Relaxed structures from a DFT study of an ordered monolayer of the thiol C18H38S (R-SH → RS* + H*, R = octadecyl, H* on a surface anion) on bare hexagonal La2O3(0001)

They can include metastable forms, forms that only their symmetry keeps from distorting, and reference structures, such as a clean host or a free molecule. Many lattices were held, and may come from another functional. Learned potentials proposed many of the starting structures, and made any amorphous part.

A slab (36 C, 76 H, 16 La, 24 O and 2 S atoms), relaxed in rev-vdW-DF2 with the first 20 atoms held:
154
Lattice="3.9286 6.8046 0 -3.9286 6.8046 0 0 0 54" pbc="T T F"
O -0.001 4.536 1
O -1.966 7.938 1
O 1.963 7.938 1
O -0.001 11.341 1
La -0.001 2.267 1.603
La -1.965 5.67 1.603
La 1.963 5.67 1.603
La -0.001 9.072 1.603
O 1.962 3.402 3.106
O -0.002 6.805 3.106
O 3.926 6.805 3.106
O 1.962 10.207 3.106
La -0.005 4.533 4.585
La -1.969 7.936 4.585
La 1.96 7.936 4.585
La -0.005 11.338 4.585
O -0.004 2.265 5.241
O -1.969 5.668 5.241
O 1.96 5.668 5.241
O -0.004 9.07 5.241
O -0.01 4.508 6.972
O 0.003 11.299 6.973
O -1.959 7.983 7.22
O 1.953 7.989 7.211
La -1.969 5.633 7.697
La 1.956 5.63 7.701
La -0.005 2.331 7.776
La -0.006 9.134 7.755
O -1.954 3.838 9.268
O 1.925 3.776 9.251
O -0.015 13.112 9.33
O 0.106 6.35 9.431
O -0.066 2.026 10.253
O -0.027 8.913 10.328
La -0.004 11.215 10.632
La 0.008 4.341 10.716
La 1.884 7.712 10.764
La -1.968 7.769 10.794
O -2.034 5.472 11.825
O 2.072 5.471 11.834
H 1.803 5.704 12.749
H -1.937 5.658 12.782
H 1.194 9.562 12.778
S 0.324 2.265 12.944
S -0.011 7.455 13.128
H -0.538 9.816 13.199
C 0.363 9.215 13.44
H 2.046 4.3 14.302
H -1.838 4.353 14.422
H 0.352 4.696 14.611
C 0.808 2.58 14.696
H 0.398 11.623 14.706
C 1.181 4.043 14.943
H -2.279 8.713 14.939
C 0.798 9.497 14.873
H 1.639 8.826 15.126
C 1.21 10.955 15.062
H -0.042 2.289 15.339
H -0.03 9.236 15.558
H 2.698 6.141 15.892
H -1.225 6.266 15.988
H 1.009 6.481 16.262
C 1.531 4.384 16.396
H -2.914 6.593 16.38
C -2.375 4.506 16.505
C 1.873 5.867 16.581
C -2.04 5.984 16.683
H -1.548 10.564 16.734
H -1.525 3.884 16.843
H 0.68 4.121 17.054
H 0.703 11.043 17.162
H -0.595 1.247 17.492
H -0.58 8.148 17.594
H 1.641 8.31 17.929
C 2.268 6.239 18.013
H -2.271 8.409 18.031
C -1.645 6.341 18.113
C 2.545 7.732 18.203
H 3.161 5.659 18.313
C -1.368 7.83 18.305
H -0.752 5.757 18.407
H 1.462 5.929 18.708
H -2.451 6.028 18.807
H 0.046 3.143 19.102
H 0.061 10.03 19.203
H -1.642 3.353 19.575
C 2.971 8.102 19.625
C -0.944 8.19 19.726
H -1.627 10.242 19.675
C -0.719 2.796 19.825
H -0.04 0.74 19.892
C -0.704 9.684 19.925
H -0.027 7.628 19.99
H 2.195 7.76 20.339
H -1.721 7.846 20.438
H 0.699 5.022 20.717
H 0.717 11.898 20.817
C -0.274 3.161 21.242
H -0.986 5.207 21.21
H 2.961 5.283 21.309
C -0.26 10.042 21.342
C -0.053 4.661 21.446
H 0.656 2.614 21.488
C -0.036 11.539 21.546
H 0.668 9.492 21.587
H -1.032 2.803 21.967
H -1.02 9.684 22.064
H 1.366 6.889 22.342
H -2.552 6.956 22.435
H -0.319 7.063 22.843
C 0.404 5.021 22.86
H 3.622 7.129 22.937
C 0.42 11.895 22.96
H 1.34 4.478 23.092
C 0.618 6.519 23.072
H -2.573 4.547 23.194
C -3.297 6.588 23.169
H -0.344 4.653 23.591
H -0.33 11.527 23.688
H 2.036 8.745 23.982
H -1.883 8.811 24.021
H 0.362 2.184 24.511
C 1.078 6.872 24.487
H 0.351 8.912 24.481
C -2.835 6.955 24.579
H 2.017 6.332 24.713
C 1.289 8.369 24.708
H -1.895 6.419 24.811
C -2.628 8.458 24.761
H 0.333 6.498 25.217
H -3.578 6.591 25.317
H -1.209 3.773 25.622
H -1.217 10.703 25.551
H 1.023 4.092 26.013
C 1.746 8.713 26.126
H 1.035 10.758 26.113
C -2.174 8.869 26.161
C -1.962 3.404 26.346
C 1.958 3.575 26.294
H 2.682 8.166 26.351
H -1.233 8.345 26.415
H 0.998 8.341 26.854
H -2.919 8.529 26.907
H -0.517 5.638 27.289
H 2.555 5.109 27.734
C -1.535 10.824 27.689
C -1.51 3.753 27.765
H -2.219 5.815 27.771
H -0.578 3.204 27.993
C -1.293 5.251 27.971
H -0.595 10.332 27.987
H 1.633 3.763 28.445
H 1.667 10.188 28.487
H -0.975 5.48 29

A slab (36 C, 76 H, 16 La, 24 O and 2 S atoms), relaxed in rev-vdW-DF2 with the first 20 atoms held:
154
Lattice="-7.8573 0 0 0 -6.8046 0 0 0 54" pbc="T T F"
O -5.894 -5.671 1
O -1.966 -5.671 1
O -3.93 -2.268 1
O -0.001 -2.268 1
La -3.93 -4.537 1.603
La -0.001 -4.537 1.603
La -5.894 -1.135 1.603
La -1.965 -1.135 1.603
O -5.895 -3.402 3.106
O -1.966 -3.402 3.106
O -3.931 0 3.106
O -0.002 0 3.106
La -5.898 -5.674 4.585
La -1.969 -5.674 4.585
La -3.933 -2.271 4.585
La -0.005 -2.271 4.585
O -3.933 -4.539 5.241
O -0.004 -4.539 5.241
O -5.897 -1.137 5.241
O -1.969 -1.137 5.241
O -1.888 -5.731 7.07
O -5.977 -5.623 7.135
O -4.017 -2.331 7.069
O -7.783 -2.221 7.137
La -0.1 -4.445 7.715
La -5.804 -1.042 7.716
La -3.873 -4.63 7.753
La -2.032 -1.227 7.753
O -3.843 -0.052 9.048
O -2.063 -3.45 9.052
O -7.679 -4.735 10.142
O -4.547 -4.246 10.081
O -6.085 -1.336 10.145
O -1.352 -0.836 10.072
La -2.118 -5.547 10.66
La -3.795 -2.146 10.662
La -5.862 -5.869 11.016
La -0.052 -2.467 11.01
O -2.112 -3.409 12.064
O -3.802 -0.012 12.068
S -0.37 -0.033 12.842
S -5.553 -3.445 12.854
H -2.438 -3.493 12.981
H -3.463 -0.098 12.98
H -0.661 -4.203 14.179
H -5.232 -0.849 14.222
C -0.14 -6.251 14.563
C -5.841 -2.878 14.575
H -6.927 -6.035 14.722
H -2.032 -5.198 14.72
H -6.909 -2.633 14.688
H -3.928 -1.89 14.834
C -0.954 -5 14.887
C -5.006 -1.656 14.945
H -0.418 -0.269 15.245
H -5.618 -3.717 15.257
H -4.792 -5.907 15.921
H -0.909 -2.421 15.874
C -0.713 -4.531 16.323
C -5.294 -1.161 16.364
H -7.479 -4.536 16.514
H -6.386 -1.017 16.481
H -2.352 -3.127 16.619
C -4.583 -6.657 16.711
C -1.245 -3.135 16.652
H -3.486 -0.008 16.701
H -1.147 -5.262 17.03
H -5.011 -1.94 17.099
H -4.425 -4.061 17.633
H -0.701 -0.554 17.578
H -6.11 -5.917 18.047
C -0.752 -2.667 18.022
C -5.017 -6.094 18.065
H -7.508 -2.794 18.058
C -4.301 -4.8 18.449
C -1.081 -1.219 18.376
H -2.178 -1.073 18.403
H -3.212 -4.991 18.522
H -1.159 -3.336 18.804
H -4.847 -0.049 18.853
H -0.329 -5.486 19.297
H -4.043 -2.208 19.353
H -5.877 -3.939 19.655
H -7.236 -0.978 19.685
C -0.473 -0.8 19.715
C -4.802 -4.191 19.759
C -0.729 -6.146 20.09
H -1.821 -5.959 20.124
C -4.023 -2.946 20.179
H -2.958 -3.213 20.319
H -0.867 -1.457 20.513
H -4.745 -4.949 20.565
H -7.831 -3.635 21.032
H -3.707 -0.335 21.037
H -5.605 -1.987 21.303
H -6.875 -5.935 21.393
C -0.111 -5.756 21.431
C -4.548 -2.284 21.453
C -0.369 -4.302 21.821
H -1.461 -4.122 21.859
C -3.731 -1.062 21.874
H -2.679 -1.366 22.041
H -0.503 -6.423 22.223
H -4.553 -3.023 22.278
H -3.424 -5.22 22.719
H -7.486 -1.795 22.766
H -5.312 -0.058 22.96
H -6.516 -4.091 23.124
C -4.262 -0.368 23.128
C -7.609 -3.916 23.164
C -3.436 -5.956 23.547
C -0.018 -2.464 23.556
H -1.111 -2.291 23.597
H -2.382 -6.263 23.697
H -0.14 -4.588 23.953
H -4.29 -1.094 23.965
H -3.161 -3.304 24.432
H -7.125 -6.758 24.505
H -5.006 -4.979 24.672
C -3.951 -5.282 24.818
H -6.162 -2.251 24.855
C -7.255 -2.075 24.897
C -3.133 -4.062 25.241
H -2.069 -4.351 25.349
C -7.52 -0.623 25.291
H -0.757 -0.447 25.325
H -3.96 -6.019 25.645
H -7.641 -2.747 25.688
H -2.929 -1.418 26.149
H -6.757 -4.918 26.298
C -3.618 -3.429 26.545
H -4.691 -3.173 26.453
H -5.812 -0.411 26.597
C -6.906 -0.244 26.637
C -2.835 -2.18 26.948
H -0.418 -5.427 27.048
H -1.756 -2.424 27.008
C -7.182 -5.606 27.053
H -3.556 -4.178 27.359
H -7.289 -0.929 27.418
H -2.627 -6.346 27.857
H -6.521 -3.094 28.147
H -4.372 -1.35 28.223
C -3.291 -1.574 28.276
H -5.526 -5.403 28.427
C -6.622 -5.254 28.432
C -2.522 -0.306 28.645
H -1.445 -0.514 28.761
C -6.948 -3.822 28.856
H -0.182 -3.658 28.884
H -3.175 -2.327 29.078
H -7.024 -5.964 29.177
H -2.883 -6.671 29.588
H -6.548 -3.589 29.855

A slab (36 C, 76 H, 20 La, 30 O and 2 S atoms), relaxed in rev-vdW-DF2 with the first 25 atoms held:
164
Lattice="-9.8216 3.4023 0 0 -6.8046 0 0 0 54" pbc="T T F"
O -1.966 -5.671 1
O -7.859 -2.269 1
O -3.93 -2.269 1
O -0.001 -2.269 1
O -5.894 1.134 1
La -3.93 -4.537 1.603
La -0.001 -4.537 1.603
La -5.894 -1.135 1.603
La -1.965 -1.135 1.603
La -7.858 2.267 1.603
O -5.895 -3.402 3.106
O -1.966 -3.402 3.106
O -7.859 0 3.106
O -3.931 0 3.106
O -0.002 0 3.106
La -1.969 -5.674 4.585
La -7.862 -2.271 4.585
La -3.933 -2.271 4.585
La -0.005 -2.271 4.585
La -5.898 1.131 4.585
O -3.933 -4.539 5.241
O -0.004 -4.539 5.241
O -5.897 -1.137 5.241
O -1.968 -1.137 5.241
O -7.861 2.265 5.241
O -2.059 -5.744 7.023
O -7.824 -2.298 6.97
O -3.892 -2.248 7.083
O -5.908 1.196 7.07
O -0.001 -2.24 7.203
La -0.025 -4.626 7.701
La -3.926 -4.514 7.726
La -5.916 -1.107 7.726
La -7.846 2.325 7.702
La -1.959 -1.129 7.757
O -9.767 -3.121 9.218
O -1.901 -3.826 9.26
O -5.724 -2.92 9.339
O -8.055 -0.52 9.328
O -4.284 0.152 9.425
O -7.658 2.063 10.147
O -1.908 -1.239 10.364
La -9.734 1.026 10.524
La -7.902 -2.439 10.649
La -2.07 -5.717 10.761
La -3.943 -2.27 10.805
La -5.784 1.073 10.998
O -3.967 -4.459 11.428
O -0.072 -4.528 11.766
O -6.064 -1.257 11.906
H -9.79 -1.071 12.736
S -8.258 2.149 12.841
H -5.956 -1.317 12.876
S -2.966 -0.602 13.109
H -4.569 -4.93 13.698
H -0.199 -6.067 13.845
H -5.018 -0.538 14.434
C -4.021 -0.061 14.515
C -8.998 2.399 14.506
H -8.45 -2.32 14.626
H -0.082 -1.629 14.578
C -4.192 1.451 14.646
C -9.368 -2.939 14.694
H -3.2 -4.886 14.788
H -5.853 -3.114 14.934
H -1.046 -4.151 15.157
H -8.282 2.06 15.275
H -3.574 -0.473 15.438
H -6.098 1.324 15.666
C -5.128 -4.96 15.792
C -5.372 -3.451 15.876
H -4.399 -2.924 15.928
C -0.304 -6.011 15.978
H -1.264 0.245 15.979
C -0.567 -4.508 16.092
H -9.421 -0.569 16.16
H -6.929 -1.155 16.259
H -2.107 -2.235 16.44
H -4.714 1.485 16.755
H -9.563 -2.959 16.865
H -7.22 -3.557 17.002
C -6.241 -3.045 17.068
H -2.428 -4.631 17.187
C -6.464 -1.536 17.19
C -1.45 -4.119 17.275
H -5.484 -1.026 17.268
C -1.672 -2.611 17.388
H -0.694 -2.103 17.493
H -7.979 0.765 17.597
H -3.186 -0.303 17.765
H -5.772 -3.417 18.001
H -0.997 -4.496 18.214
H -8.32 -1.644 18.303
H -3.563 -2.71 18.438
C -7.335 -1.146 18.386
C -7.54 0.362 18.533
C -2.576 -2.222 18.557
H -6.556 0.859 18.641
C -2.768 -0.714 18.706
H -1.782 -0.227 18.833
H -9.063 2.658 18.927
H -4.28 -5.213 19.082
H -6.878 -1.544 19.315
H -2.152 -2.63 19.497
H -9.421 0.249 19.6
H -4.667 -0.815 19.74
C -8.435 0.741 19.713
C -3.679 -0.331 19.871
C -8.637 2.249 19.866
H -7.653 -4.062 19.988
C -3.868 1.177 20.024
H -2.88 -5.145 20.156
H -0.346 -5.661 20.25
H -5.395 -3.324 20.4
H -8.002 0.333 20.648
H -3.265 -0.747 20.812
H -0.709 -1.266 20.911
C -9.546 2.627 21.036
H -5.769 1.075 21.054
C -9.745 -2.669 21.189
C -4.782 1.56 21.186
C -4.973 -3.736 21.339
H -8.76 -2.178 21.314
H -3.986 -3.25 21.461
H -1.471 -3.778 21.576
H -6.502 -1.433 21.738
H -9.124 2.216 21.975
H -4.369 1.146 22.128
H -1.816 0.616 22.234
C -0.833 -5.694 22.359
H -6.865 -3.839 22.385
C -1.04 -4.187 22.512
C -5.877 -3.355 22.51
H -0.057 -3.691 22.63
C -6.068 -1.847 22.67
H -5.079 -1.361 22.78
H -2.589 -1.897 22.92
H -7.592 0.448 23.079
H -0.41 -6.101 23.298
H -5.456 -3.773 23.447
H -2.925 -4.309 23.569
C -1.942 -3.815 23.689
H -7.942 -1.966 23.743
C -2.148 -2.309 23.85
C -6.958 -1.471 23.854
H -1.165 -1.813 23.962
C -7.165 0.035 24.014
H -6.184 0.531 24.143
H -3.682 0.002 24.277
H -8.695 2.352 24.435
H -1.511 -4.226 24.623
H -6.518 -1.879 24.786
H -4.02 -2.435 24.924
C -3.038 -1.939 25.038
H -9.057 -0.09 25.05
C -3.235 -0.431 25.188
C -8.075 0.399 25.188
C -8.267 1.907 25.349
H -2.272 0.08 25.353
H -7.305 2.411 25.537
H -2.594 -2.35 25.963
H -3.896 -0.186 26.034
H -7.653 -0.025 26.118
H -8.942 2.146 26.186

A slab (36 C, 76 H, 20 La, 30 O and 2 S atoms), relaxed in rev-vdW-DF2 with the first 25 atoms held:
164
Lattice="-9.8216 3.4023 0 0 -6.8046 0 0 0 54" pbc="T T F"
O -1.966 -5.671 1
O -7.859 -2.269 1
O -3.93 -2.269 1
O -0.001 -2.269 1
O -5.894 1.134 1
La -3.93 -4.537 1.603
La -0.001 -4.537 1.603
La -5.894 -1.135 1.603
La -1.965 -1.135 1.603
La -7.858 2.267 1.603
O -5.895 -3.402 3.106
O -1.966 -3.402 3.106
O -7.859 0 3.106
O -3.931 0 3.106
O -0.002 0 3.106
La -1.969 -5.674 4.585
La -7.862 -2.271 4.585
La -3.933 -2.271 4.585
La -0.005 -2.271 4.585
La -5.898 1.131 4.585
O -3.933 -4.539 5.241
O -0.004 -4.539 5.241
O -5.897 -1.137 5.241
O -1.968 -1.137 5.241
O -7.861 2.265 5.241
O -3.956 -2.296 6.996
O -9.808 1.105 7.003
O -7.944 -2.266 7.091
O -5.827 1.137 7.083
O -1.954 -5.621 7.181
La -3.904 -4.48 7.74
La -5.924 -1.159 7.692
La -1.97 -1.158 7.693
La -7.851 2.243 7.697
La -0.023 -4.474 7.792
O -1.927 -2.883 9.193
O -7.586 0.04 9.293
O -6.222 -3.416 9.354
O -4.229 -0.537 9.41
O -9.623 2.96 9.411
O -3.754 -4.697 10.185
O -0.119 -4.633 10.387
La -5.802 1.036 10.604
La -7.941 -2.385 10.693
La -3.858 -2.393 10.769
La -0.107 -2.321 10.758
La -1.945 -5.872 11.128
O -2.001 -1.308 11.636
O -5.966 -1.223 11.799
O -7.787 2.097 11.757
H -7.726 2.238 12.722
H -6.041 -1.238 12.773
S -4.162 -4.775 12.909
S -9.581 -2.136 13.173
H -6.505 0.831 13.933
H -1.909 -0.452 14.074
H -9.261 2.45 14.131
C -9.677 -3.4 14.509
C -4.567 1.514 14.623
H -4.019 0.578 14.808
C -6.064 1.28 14.845
C -1.293 -0.229 14.965
H -6.579 2.25 14.998
H -4.179 -4.54 15.33
H -1.685 -6.095 15.401
H -9.039 -3.08 15.351
H -3.494 -1.827 15.428
H -8.355 -0.143 15.371
H -1.045 -2.312 15.514
H -5.881 -0.648 15.787
C -1.45 -1.382 15.96
C -6.342 0.333 16.016
C -2.913 -1.601 16.346
C -7.828 0.13 16.307
H -8.274 1.086 16.647
H -3.331 -0.657 16.747
H -0.304 -4.745 16.771
H -5.202 -3.092 16.816
H -0.85 -1.186 16.871
H -5.829 0.699 16.926
H -2.743 -3.669 16.968
H -7.659 -1.915 16.985
C -3.141 -2.715 17.366
C -8.077 -0.957 17.354
C -4.614 -2.887 17.734
C -9.553 -1.148 17.699
H -2.031 -6.06 18.149
H -0.138 -3.606 18.111
H -5.007 -1.93 18.13
H -6.922 -4.365 18.174
H -9.398 -3.228 18.28
H -2.557 -2.504 18.282
H -7.513 -0.721 18.277
H -4.466 -4.953 18.362
C -9.793 -2.281 18.697
C -4.868 -3.998 18.751
C -1.443 -5.866 19.068
C -6.346 -4.17 19.1
H -1.838 -4.918 19.483
H -6.744 -3.218 19.504
H -3.744 -0.559 19.521
H -8.656 1.145 19.529
H -9.206 -2.091 19.618
H -4.295 -3.789 19.676
H -1.291 -1.14 19.654
H -6.203 0.559 19.694
C -1.684 -0.19 20.069
C -6.601 1.51 20.101
C -3.155 -0.368 20.439
C -8.076 1.33 20.454
H -0.56 -3.575 20.889
H -5.459 -1.855 20.894
H -3.547 0.582 20.854
H -8.474 2.276 20.872
H -3.001 -2.444 21.026
H -7.925 -0.752 21.022
H -1.094 0 20.987
H -6.024 1.701 21.026
C -3.396 -1.496 21.441
C -8.322 0.193 21.444
C -4.866 -1.676 21.813
C -9.792 0.007 21.81
H -0.365 -2.453 22.238
H -5.257 -0.732 22.241
H -2.27 -4.926 22.282
H -7.166 -3.199 22.273
H -4.712 -3.762 22.366
H -9.639 -2.079 22.361
H -2.807 -1.303 22.359
H -7.736 0.376 22.366
C -0.203 -4.538 22.796
C -5.101 -2.82 22.799
C -1.667 -4.723 23.189
C -6.567 -3.006 23.184
H -2.06 -3.774 23.603
H -6.96 -2.06 23.606
H -4.503 -2.642 23.713
H -9.422 -0.961 23.708
H -3.953 0.601 23.703
H -8.856 2.309 23.671
H -1.486 0.011 23.781
H -6.39 1.723 23.761
C -1.879 -5.847 24.202
C -6.785 -4.137 24.187
C -3.338 0.766 24.61
C -8.247 2.471 24.583
H -8.632 -3.401 25.039
H -0.736 -2.455 25.045
H -1.269 -5.644 25.104
H -3.718 -5.103 25.065
H -6.181 -3.942 25.095
H -3.16 -1.324 25.121
H -5.641 -0.769 25.079
H -8.077 0.377 25.084
C -8.465 1.304 25.546
C -3.551 -0.397 25.58
C -0.108 -2.29 25.936
C -5.015 -0.594 25.97
H -0.5 -1.399 26.453
H -2.943 -0.231 26.488
H -5.414 0.297 26.481
H -7.856 1.464 26.455
H -0.243 -3.155 26.605
H -5.144 -1.456 26.644

A slab (36 C, 76 H, 20 La, 30 O and 2 S atoms), relaxed in rev-vdW-DF2 with the first 25 atoms held:
164
Lattice="-9.8216 3.4023 0 0 -6.8046 0 0 0 54" pbc="T T F"
O -1.966 -5.671 1
O -7.859 -2.269 1
O -3.93 -2.269 1
O -0.001 -2.269 1
O -5.894 1.134 1
La -3.93 -4.537 1.603
La -0.001 -4.537 1.603
La -5.894 -1.135 1.603
La -1.965 -1.135 1.603
La -7.858 2.267 1.603
O -5.895 -3.402 3.106
O -1.966 -3.402 3.106
O -7.859 0 3.106
O -3.931 0 3.106
O -0.002 0 3.106
La -1.969 -5.674 4.585
La -7.862 -2.271 4.585
La -3.933 -2.271 4.585
La -0.005 -2.271 4.585
La -5.898 1.131 4.585
O -3.933 -4.539 5.241
O -0.004 -4.539 5.241
O -5.897 -1.137 5.241
O -1.968 -1.137 5.241
O -7.861 2.265 5.241
O -3.932 -2.316 6.999
O -0.008 -2.298 7.026
O -7.951 -2.262 7.067
O -5.811 1.152 7.057
O -1.966 -5.628 7.221
La -5.916 -1.164 7.662
La -1.99 -1.16 7.713
La -7.844 2.245 7.671
La -3.917 -4.487 7.785
La -0.013 -4.48 7.796
O -1.977 -2.929 9.238
O -7.531 0.054 9.227
O -6.198 -3.41 9.292
O -4.313 -0.494 9.349
O -9.527 3.024 9.374
O -3.861 -4.679 10.399
O -9.819 -1.102 10.394
La -7.883 -2.355 10.629
La -5.847 1.013 10.552
La -3.822 -2.32 10.8
La -0.123 -2.183 10.774
La -1.864 -5.599 11.202
O -1.996 -1.029 11.429
O -7.733 2.106 11.727
O -5.918 -1.169 11.842
H -7.881 2.467 12.627
H -5.124 -4.048 12.708
H -6.13 -1.206 12.797
S -9.35 -2.308 13.177
S -2.754 -3.727 13.318
C -4.524 -4.058 13.65
H -4.385 0.579 13.796
H -6.84 1.059 13.874
H -1.853 -0.579 13.974
H -9.247 2.227 14.113
H -4.923 -3.225 14.259
C -4.761 1.432 14.399
C -9.614 3.21 14.473
C -6.227 1.218 14.783
C -1.258 -0.332 14.875
H -1.63 -6.163 15.246
H -4.135 -5.361 15.31
H -8.993 -3.33 15.346
H -3.529 -1.738 15.348
H -6.122 -0.898 15.274
H -8.542 -0.287 15.272
H -6.613 2.145 15.253
H -1.104 -2.393 15.505
C -6.457 0.052 15.742
C -1.477 -1.435 15.913
C -7.918 -0.081 16.165
C -2.949 -1.606 16.282
H -5.268 -3.127 16.632
H -5.818 0.186 16.638
H -8.269 0.887 16.574
H -0.403 -4.916 16.689
H -2.822 -3.715 16.716
H -7.781 -2.143 16.806
H -0.884 -1.224 16.825
H -3.33 -0.679 16.756
C -3.206 -2.798 17.204
C -8.152 -1.177 17.202
C -4.68 -2.984 17.561
C -9.62 -1.319 17.596
H -7 2.298 17.943
H -0.168 -3.757 17.997
H -5.07 -2.053 18.018
H -4.557 -5.09 18.058
H -2.617 -2.679 18.136
H -7.544 -0.971 18.105
H -2.106 0.651 18.062
H -9.48 -3.384 18.224
C -4.94 -4.153 18.51
C -0.046 -5.827 18.62
C -6.415 -4.324 18.867
C -1.519 -5.989 18.986
H -6.804 -3.373 19.282
H -8.738 0.997 19.314
H -1.9 -5.042 19.416
H -4.353 -4.007 19.438
H -3.837 -0.658 19.383
H -9.279 -2.222 19.536
H -1.393 -1.273 19.53
H -6.293 0.399 19.453
C -6.675 1.354 19.865
C -1.78 -0.329 19.962
C -8.15 1.197 20.231
C -3.256 -0.501 20.313
H -8.534 2.157 20.629
H -0.649 -3.653 20.709
H -5.577 -1.998 20.7
H -3.131 -2.596 20.837
H -3.643 0.44 20.752
H -6.087 1.538 20.786
H -8.019 -0.871 20.853
H -1.199 -0.164 20.89
C -3.519 -1.656 21.276
C -8.403 0.089 21.251
C -0.054 -3.473 21.625
C -4.995 -1.828 21.628
H -0.434 -2.521 22.045
H -2.383 -4.908 22.118
H -7.316 -3.336 22.058
H -5.383 -0.882 22.054
H -4.879 -3.918 22.181
H -9.758 -2.153 22.189
H -2.937 -1.498 22.205
H -7.812 0.29 22.166
C -0.301 -4.604 22.622
C -5.257 -2.969 22.609
C -1.766 -4.758 23.025
C -6.731 -3.125 22.975
H -7.117 -2.161 23.359
H -9.037 2.217 23.421
H -2.123 -3.815 23.482
H -4.667 -2.802 23.531
H -9.511 -1.03 23.528
H -1.621 -0.048 23.542
H -4.074 0.562 23.461
H -6.594 1.621 23.634
C -2.003 -5.916 23.995
C -6.993 -4.22 24.008
C -8.474 2.427 24.35
C -3.469 0.699 24.379
H -8.863 -3.414 24.726
H -3.314 -1.406 24.836
H -5.79 -0.816 24.778
H -1.401 -5.757 24.911
H -3.849 -5.181 24.855
H -6.422 -3.995 24.931
H -8.36 0.355 25.028
C -3.702 -0.487 25.316
C -8.747 1.328 25.376
H -0.005 -2.191 25.567
C -5.174 -0.677 25.682
H -3.103 -0.349 26.235
H -5.567 0.205 26.214
H -5.326 -1.556 26.329
H -8.257 1.553 26.337
